First-principles data

1. Ag3Sn (P-6m2, No. 187), at 7.5 GPa: r²SCAN calculated energy band gap 0.0 eV; vs experiment: Ag3Sn (Pmmn) at ambient pressure: band gap = 0 eV (a metal, no gap)